First-principles data

corundum (Al2O3), Ga–O complex (Ga_Al–O_i), charge -1, spin 1/2, about C1 symmetry, nucleus: O with 3 Al at 1.85 to 2.05 Å and 1 O at 1.86 Å, part of the defect, 1.86 Å from the atom with the most spin | hybrid DFT (HSE06) (remark: this charge is never the stable one) | isotropic ¹⁷O HFCC -68.8 MHz | electron–nuclear dipolar coupling constant T for ¹⁷O (A∥ = A_iso + 2T) -79.0 MHz | ¹⁷O nuclear quadrupole coupling e²Qq/h -6.20 MHz | η_Q 0.51 | local spin population from Voronoi analysis 0.443 electrons | site-projected net spin of s character (PAW sphere) 0.011 electrons
Ge(111), with one H on each top Ge atom, etch step (*Ge)GeH(OH)2 + HCl(g) → *GeH + GeHCl(OH)2(g) (HCl breaking the last Ge-Ge back bond), 1.25 nm² cell | r2SCAN+rVV10 (remark: its k-points omit Γ, so the gap may be too wide) | computed E_g of the thin slab before reaction, surface states included 1.49 eV | computed thin-slab band gap including surface states at the transition state 1.49 eV | computed thin-slab band gap including surface states after the reaction step and removal of any gaseous product 1.49 eV
Ta substituting for Ni in amorphous Ni55W45, site average | DFT (r2SCAN) (remark: not checked against measurements; a learned potential made the glass) | E_sub (vs. bulk Ta and bulk Ni) 0.29 eV
formation of cyclo[CH2CH2CH2CH2CH2CH2CH2CH]* and H* from cyclo[CH2CH2CH2CH2CH2CH2CH2CH2]* on the Ir(100) facet | rev-vdW-DF2 | stretched C-H bond length in the TS geometry (bond breaking) 1.50 Å | magnitude of the TS imaginary frequency with the slab atoms held fixed 871 1/cm | net Bader charge of the adsorbate at the transition state 0.09 e | zero-point energy contribution to the forward activation barrier -0.08 eV
O interstitial close to the Ge(001)/HfO2 interface, 0.5 Å into the Ge from interface 1, the upper (001) face of Ge against HfO2, bonded to 2 Ge at charge +2, bonded to 1 Ge + 1 Hf at charge -2 | hybrid DFT (HSE06) (remark: one site in one model; a metastable level; the defect moves or rebonds away from this site; its depth differs with its charge; this method missed its lab check) | defect level (-1/-2) above E_V of germanium 0.26 eV | depth of the (-1/-2) transition level below the Ge conduction band edge 0.41 eV | Fermi level above the amorphous HfO2 VBM at which charge states -1 and -2 have equal formation energy 2.14 eV | energy from the -1/-2 transition level up to the amorphous HfO2 CBM 3.42 eV
aluminum-doped tetragonal Hf0.75Zr0.25O2 (space group P42/nmc) with Al on 6.25% of its cation sites and compensating vacancies on 1.56% of its O sites, cell and ions relaxed to zero stress, single Hf23Zr7Al2O63 SQS cell | r2SCAN+rVV10 (remark: the tetragonal cell is distorted, and is tetragonal only on average) | mean Bader charge on Al atoms 2.58 e | mean Bader charge on Hf atoms 2.73 e | mean Bader charge on Zr atoms 2.69 e | mean Bader charge on O atoms -1.38 e
β-Si3N4(0001) with 6.0 NH2 and 6.0 NH per nm², etch step (*N)2(*NH)TiF + HF(g) + H2O(g) → (*N)2TiF2···*NH2 + H2O(g) (HF adding across the Ti-N back bond (to *NH), with H2O as the proton's relay; Ti in place of the reacting Si atom), 1.50 nm² cell | transition-state theory on HSE06-D3(BJ)//r2SCAN+rVV10 (remark: r2SCAN+rVV10 missed its lab check on barriers; a lower path may exist) | log10 of the rate constant in s⁻¹ for reaction from the adsorbed state at 25 °C -4.1 | log10 of the rate constant in s⁻¹ for reaction from the adsorbed state at 250 °C 3.2 | log10 of the rate constant in s⁻¹ for reaction from the adsorbed state at 600 °C 7.1
reaction H2* → 2 H* on Al-terminated γ-TiAl(110) precovered with 10.2 CH3 per nm², slab area 1.37 × 10⁻¹⁴ cm² per cell | optB88-vdW//rev-vdW-DF2 (remark: not checked against measurements; the surface itself rearranges; the layer rearranges into a lower form than its reference; the layer has a lower arrangement that the search missed; may include a further rebuilding of the surface) | reaction energy relative to isolated adsorbed species, without coadsorbate interactions -1.43 eV
Si(100)-(2×1), with one H on each dimer atom, C atom (in C8H18N2Ni; bonded to 2 N and C) of the adsorbed product of the step Si-H* + Ni(iPr-amd)2 → Si-Ni(iPr-amd)* + HiPr-amd (iPr-amd = N,N'-diisopropylacetamidinato), coverage 0.85 per nm² | r2SCAN ΔSCF on r2SCAN+rVV10 geometries (remark: its lab check passed, but had no case like this; the product may have lower forms; less sure, as electrons probably drifted into a level that the hole pulls down) | binding energy E_b of the carbon 1s level with respect to the vacuum level of the surface without adsorbates (calibrated to one measured line) 291.17 eV
gaseous PtCl3, name: platinum trichloride | binary-encounter-Bethe (BEB) theory on G0W0 levels//ωB97X-D3(BJ) (remark: not checked against measurements) | total electron impact ionisation cross-section at 12 eV 0.376 Å² | total electron impact ionisation cross-section at 15 eV 2.40 Å² | total electron impact ionisation cross-section at 20 eV 6.36 Å² | total electron impact ionisation cross-section at 30 eV 11.5 Å² | total electron impact ionisation cross-section at 50 eV 15.5 Å² | total electron impact ionisation cross-section at 70 eV 16.2 Å²
cubic BN, N antisite on the B site (NB), charge +1, spin 1/2, about C3v symmetry, nucleus: B with 4 N at 1.51 to 1.57 Å, 1.51 Å from the atom with the most spin, mean of 3 alike | PBEsol on HSE06 geometries | ¹¹B Fermi contact term A_iso -12.2 MHz | ¹¹B anisotropic hyperfine constant b (A∥ = a + 2b) 2.37 MHz | local spin population from Voronoi analysis 0.001 electrons
AlN, S–Zr complex (SN–ZrAl), +1 charge state, S = 1/2, symmetry close to Cs | DD-PBE0 on HSE06 geometries | sum of Al atomic spin populations 0.17 electrons | sum of N atomic spin populations 0.18 electrons | sum of S atomic spin populations 0.07 electrons | sum of Zr atomic spin populations 0.58 electrons
zinc-blende GaP (space group F-43m), Hg on Ga's site, charge 0, spin 1/2, about Cs symmetry, nucleus: Ga with 4 P at 2.34 to 2.37 Å, 2.34 Å from the atom with the most spin, mean of 2 alike | hybrid DFT (HSE06) (remark: probably depends on the cell's size; sensitive to the k-mesh; the isotropic part lacks core polarization) | isotropic hf interaction constant a of ⁶⁹Ga -40.6 MHz | Ga-69 dipolar hyperfine constant A_dip (A∥ = A_iso + 2A_dip) 2.35 MHz
an O vacancy near the interface of GeO2 on Ge(110), 0.3 Å into the amorphous GeO2 from interface 1, at a site bonded to 2 Ge | DFT (r2SCAN) (remark: one site in one model; one charge is only metastable; a charge may be bound only by the small cell; the same calculation in HSE06 missed its lab check) | defect level (0/-2) above E_V of germanium 0.76 eV
amorphous SiO2 with fluorine, reconstructed, one impact of a neutral 50 eV Ar atom, normal incidence, impact line 0.56 Å from a F atom 1.4 Å below the top and 0.92 Å from a Si atom 2.3 Å below the top, slab at 0 K, at peak force on the projectile | DFT (r2SCAN) (remark: not checked against measurements; one trajectory, not a mean; a learned potential made the glass) | potential energy relative to the slab at rest and the projectile at infinity 15.85 eV
amorphous In-Ga oxide (In:Ga = 2:1), O atom (bonded to 1 In and 2 Ga at 1.84 to 2.09 Å), defect-free, quenched sample 4 | HSE06 on r2SCAN geometries (remark: such values missed their lab check; a learned potential made the glass) | ¹⁷O NMR quadrupolar coupling parameter C_Q 4.78 MHz
clean (110)-oriented InP surface, C atom (bonded to 3 H and Si; one of 6 alike) of intact adsorbed SiMe3(NHSiMe3), adsorbate coverage of 0.68 per nm² | r2SCAN ΔSCF on r2SCAN+rVV10 geometries (remark: not checked against measurements) | core-level C 1s binding-energy shift (relative to C bonded to 3 H and Si in gaseous SiMe3(NHSiMe3)) 0.05 eV | initial-state part of the C 1s shift (relative to C bonded to 3 H and Si in gaseous SiMe3(NHSiMe3)) 1.18 eV | final-state (screening) part of the C 1s shift (relative to C bonded to 3 H and Si in gaseous SiMe3(NHSiMe3)) -1.13 eV
CH3CH2O adsorbed on the Ru(0001) surface precovered with 5.9 × 10^14 Cl atoms/cm², slab area 1.02 × 10⁻¹⁴ cm² per cell | rev-vdW-DF2 | net adsorbate charge (Bader partitioning of the electron density) -0.42 e | Δφ on adsorption -0.40 eV | largest harmonic frequency of the adsorbed species 3039 1/cm
amorphous indium gallium tin oxide (In:Ga:Sn = 4:1:1 in atomic ratio) with interstitial hydrogen, site average | hybrid DFT (HSE06) (remark: a learned potential made the glass; not checked against measurements; leaves out levels buried in the valence band, so may be too shallow; some of its traps are shallow in r2SCAN, and may ionise in a larger cell) | KS defect level (filled) relative to CBM, q = -1, hydroxyl configuration beside two trapped electrons -0.68 eV
monoclinic Ga2O3, Be–C complex (BeGa–CO), charge state 0, S = 1/2, at the Ga site coordinated by 4 O (mean bond length 1.84 Å) and the O site coordinated by 3 Ga (mean bond length 1.87 Å), approximately C1 symmetry | hybrid DFT (HSE06) (remark: this charge is never the stable one) | sum of Be atomic spin populations 0.07 electrons | sum of C atomic spin populations 0.72 electrons | sum of Ga atomic spin populations 0.04 electrons | sum of O atomic spin populations 0.16 electrons
bare bixbyite-type Y2O3(111), ligand transfer O* + SiF4 → O-SiF3* + F*, which hands F to a top Y atom (originally bonded to 5 O), periodic surface cell, 1.94 nm² in area | rev-vdW-DF2//r2SCAN+rVV10 (remark: not checked against measurements) | binding energy of the reactant on the surface before reaction (negative if bound) -2.11 eV
the reaction Ti(CH3)Cl3* → Ti(CH3)Cl2* + Cl* on Al-terminated Al3Ti(110) precovered with 3.6 CH3CH(CH2)CH3 per nm², 1.4 nm² cell | RPBE//rev-vdW-DF2 (remark: the barrier may be too high, as the path starts above the reactants' lowest state; DFT didn't follow the whole path) | E_TS relative to the gas-phase reactant 2.52 eV
gaseous TaCl4(hfac), name: tetrachloro(hexafluoroacetylacetonato)tantalum | G0W0@ωB97X-D3(BJ)//ωB97X-D3(BJ) (remark: not checked against measurements) | ionization energy of occupied level 25, counted from the highest, degenerate levels grouped 21.8 eV | ionization energy of occupied level 26, counted from the highest, degenerate levels grouped 22.8 eV | ionization energy of occupied level 27, counted from the highest, degenerate levels grouped 24.5 eV | ionization energy of occupied level 28, counted from the highest, degenerate levels grouped 24.8 eV | ionization energy of occupied level 29, counted from the highest, degenerate levels grouped 25.4 eV | ionization energy of occupied level 30, counted from the highest, degenerate levels grouped 25.5 eV
reaction Rh(acac)(cod)* + O* → Rh(cyclo[CCH2CH2CHCHCH2CH2CH])(acac)* + OH* on Rh(211) precovered with 7.9 O per nm², 1.78 nm² cell, acac: acetylacetonate, cod: 1,5-cyclooctadiene | optB88-vdW//rev-vdW-DF2 (remark: the same calculation in rev-vdW-DF2 missed its lab check on clean surfaces' barriers; the barrier may be too high, as the path starts above the reactants' lowest state; the layer rearranges into a higher form than its reference, and a lower one may exist; the clean surface was searched harder than the layer; it binds differently on the clean surface; the clean surface's cell may differ in width) | difference in gas-referenced transition-state energy between the covered and clean surfaces (covered − clean) 3.35 eV